With PET-OMAD-S (machine-learned potential), we obtain for In2PbGeO4 in P-3m1 (at 4 GPa) a volume of 15.2 Å³/atom. With rev-vdW-DF2, we obtain for RuPt in P-6m2 (under 6 GPa) a volume of 14.4 Å³/atom.